Computed values

HfZrCN [R3m, rhombohedral], B_C, 1 in 7 / MACE-MPA-0 (machine-learned potential) / energy of substitution: 1.1 eV
rh-diindium trioxide, Pb_In, 1 in 12 / GGA-PBE / energy of substitution: 1.9 eV
SnSi5C6 [R3, rhombohedral], N_C (site 4 of 4), 1 in 12 / PBE+D3 (remark: doubtful: it includes the strain energy of another functional's geometry) / energy of substitution: 0.7 eV
CoNi3Si8 [Cmmm, orthorhombic], Au_Ni (site 1 of 2), 1 in 6 / optB88-vdW / energy of substitution: 2.5 eV
c-boron nitride, Al_B, 1 in 27 / r2SCAN+rVV10 / energy of substitution: 2.4 eV
WMoN2 [Pmm2, orthorhombic], Sb_W, 1 in 8 / GGA-PBEsol / energy of substitution: 3.2 eV
MnFeTi2O6 [R3, rhombohedral], Co_Mn, 1 in 4 / GGA-PBEsol / energy of substitution: 1.0 eV
GaAlSbBi [P3m1, trigonal], Zn_Ga, under +0.75% of biaxial strain in the (0001) plane (on the ordered crystal's own axes), 1 in 9 / PET-OMat-S (machine-learned potential) / energy of substitution: 0.1 eV
Na4HgP2 [R-3m], Sn substituting for P, 1 in 8 / r²SCAN / energy of substitution: 1.7 eV
In2B2AsP3 [Pm], Zn substituting for In (next to 1 As and 3 P), 1 in 8 / GGA-PBEsol / energy of substitution: -0.9 eV
SnSi2CGe2 [P3m1, trigonal], Ga_Sn, 1 in 4 / GGA-PBE (remark: doubtful: it includes the strain energy of another functional's geometry) / energy of substitution: -0.3 eV
SnGe2C [R3m, rhombohedral], Ga_Ge (next to 3 Ge and 1 Sn), 1 in 14 / GGA-PBE (remark: doubtful: it includes the strain energy of another functional's geometry) / energy of substitution: 0.1 eV
Ga2AlPAs2 [P3m1], Sn substituting for As (next to 4 Ga), 1 in 8 / PET-OMat-S (machine-learned potential) / energy of substitution: 1.5 eV
GaAlN2 [P1, triclinic], As_N (site 3 of 6), 1 in 12 / r²SCAN / energy of substitution: 4.9 eV
Ag3Cu3Sn2 [Pmm2], Cd substituting for Ag (site 2 of 2), under -0.75% of biaxial strain in the (100) plane (on the ordered crystal's own axes), 1 in 12 / PET-MAD-S 1.6 (machine-learned potential) / energy of substitution: 0.2 eV
SnGeSiN4 [Cc, monoclinic], Ga_Sn, 1 in 4 / PET-OMat-S+D3(BJ) (machine-learned potential) / energy of substitution: -0.8 eV
Ta3CN2 [Cm, monoclinic], Bi_Ta (6-fold site), 1 in 18 / LDA (remark: doubtful: it includes the strain energy of another functional's geometry) / energy of substitution: 8.8 eV
Sc2ZrAs2Se2 [Pmmm, orthorhombic], P_Se (next to 2 Sc and 2 Zr), 1 in 8 / LDA / energy of substitution: 1.2 eV
GaB5As6 [Cm, monoclinic], Se_As (site 5 of 6), 1 in 18 / MACE-MPA-0 (machine-learned potential) / energy of substitution: 0.3 eV
iron diindium tetrasulfide (FeIn2S4) [I4_1/amd, tetragonal], N_S, 1 in 16 / GGA-PBEsol / energy of substitution: 2.1 eV
Cu2ZnGeTe4 [I-4, tetragonal], Li_Zn, 1 in 5 / GGA-PBEsol (remark: doubtful) / energy of substitution: -0.5 eV
SnPtS4 [P-3m1, trigonal], Sb_S (next to 3 Pt), 1 in 16 / PET-OMat-S+D3(BJ) (machine-learned potential) / energy of substitution: 0.8 eV
In3Ga3As4Sb2 [P3m1, trigonal], Ge_Sb (next to 4 Ga), 1 in 6 / PET-OMat-S (machine-learned potential) / energy of substitution: 0.3 eV
GeSi5C5Sn [P3m1, trigonal], Bi_Si (site 1 of 5), 1 in 20 / vdW-DF-C09 (remark: doubtful: it includes the strain energy of another functional's geometry) / energy of substitution: 5.1 eV